DFT results

Compound	Case	Functional	Remark	Result
indium-doped SiGe (F-43m) with a dopant concentration of 8.7×10²⁰ atoms/cm³ (3.7% of the silicon replaced)	ordered alloy supercell, periodic charge-neutral doping, pristine r2SCAN lattice constants, SOC not included	LAK on r2SCAN geometries	the same calculation in HSE06 missed its lab check	hole optical mass from rigid-band filling of the pure host to the same carrier concentration 0.342 m_0; unscreened plasma frequency ħω_p (rigid-band model of the undoped host, same hole density) 1.87 eV
P-4m2 phase of Si₃Ge with tellurium substituted for 2.08% of its germanium atoms (2.5×10²⁰ dopants per cm³)	ordered alloy supercell, periodic charge-neutral doping, pristine r2SCAN lattice constants, SOC not included	r2SCAN meta-GGA	the same calculation in HSE06 missed its lab check; the sampled k-points may miss some valleys	optical mass of the pristine host at the same free-electron density with compensating jellium 0.433 m_0; unscreened Drude plasma energy with the dopants replaced by jellium at the same free-electron density 1.26 eV
3C-SiC (F-43m) with P on 1.56% of the Si sites (7.6×10²⁰ cm⁻³)	periodic array of neutral dopants, at the undoped r2SCAN lattice, no spin-orbit coupling	HSE06 on r2SCAN geometries	this method missed its lab check	electron effective mass from the plasma frequency (undoped host, rigid bands, same n) 0.335 m_0; unscreened Drude plasma frequency of the pure host with equivalent rigid-band electron doping 1.76 eV
3C-SiC crystal (F-43m) with 3.0×10²¹ arsenic atoms per cubic centimeter incorporated on 6.25% of its carbon sites	periodic dopants in charge state q = 0, undoped lattice parameters from r2SCAN, w/o SOC	r2SCAN meta-GGA	the same calculation in HSE06 missed its lab check	electron effective mass from the plasma frequency (undoped host, rigid bands, same n) 0.413 m_0; unscreened Drude plasma frequency of the pure host with equivalent rigid-band electron doping 3.18 eV
SiGe (F-43m) with Tl on 1.56% of the Ge sites (3.7×10²⁰ cm⁻³)	ordered alloy, periodic array of neutral dopants, at the undoped r2SCAN lattice, no spin-orbit coupling	r2SCAN meta-GGA	the same calculation in HSE06 missed its lab check	hole optical mass from rigid-band filling of the pure host to the same carrier concentration 0.298 m_0; unscreened plasma frequency ħω_p (rigid-band model of the undoped host, same hole density) 1.30 eV
Si3Ge (P-4m2) with Ga on 2.08% of the Si sites (7.5×10²⁰ cm⁻³)	ordered alloy, periodic array of neutral dopants, site beside 2 Si and 2 Ge, at the undoped r2SCAN lattice, site symmetry mm2, no spin-orbit coupling	LAK on r2SCAN geometries	the same calculation in HSE06 missed its lab check; another form is close in energy, and other methods may prefer it	hole optical mass from rigid-band filling of the pure host to the same carrier concentration 0.359 m_0; unscreened plasma frequency ħω_p (rigid-band model of the undoped host, same hole density) 1.70 eV
3C-SiC (F-43m) with Al on 1.56% of the Si sites (7.6×10²⁰ cm⁻³)	periodic array of neutral dopants, at the undoped r2SCAN lattice, no spin-orbit coupling	LAK on r2SCAN geometries	the same calculation in HSE06 missed its lab check	hole optical mass from rigid-band filling of the pure host to the same carrier concentration 0.692 m_0; unscreened plasma frequency ħω_p (rigid-band model of the undoped host, same hole density) 1.23 eV
3C-SiC (F-43m) with N on 3.7% of the C sites (1.8×10²¹ cm⁻³)	periodic array of neutral dopants, at the undoped r2SCAN lattice, no spin-orbit coupling	LAK on r2SCAN geometries	the same calculation in HSE06 missed its lab check	electron effective mass from the plasma frequency (undoped host, rigid bands, same n) 0.388 m_0; unscreened Drude plasma frequency of the pure host with equivalent rigid-band electron doping 2.52 eV
P-substituted 2H-WSe₂ (P63/mmc, 6.25% of the Se sublattice, 2.0×10²¹ dopants/cm³)	periodically doped bulk layered solid, neutral dopants, cell held at the pristine r2SCAN+rVV10 size and shape, no spin-orbit interaction	TASK on r2SCAN+rVV10 geometries	the same calculation in HSE06 missed its lab check; the sampled k-points may miss some valleys	hole effective mass from the plasma frequency (undoped host in jellium, same p) 0.873 m_0; unscreened plasma frequency ħω_p (undoped host, same hole density, compensating jellium) 1.78 eV
2H-stacked MoSe₂ (P63/mmc) in which tantalum substitutes for 3.12% of the molybdenum atoms (impurity density 5.0×10²⁰ cm⁻³)	periodically doped bulk layered solid, neutral dopants, cell held at the pristine r2SCAN+rVV10 size and shape, no spin-orbit interaction	LAK on r2SCAN+rVV10 geometries	the same calculation in HSE06 missed its lab check; the sampled k-points may miss some valleys	hole effective mass from the plasma frequency (undoped host in jellium, same p) 0.988 m_0; unscreened plasma frequency ħω_p (undoped host, same hole density, compensating jellium) 0.839 eV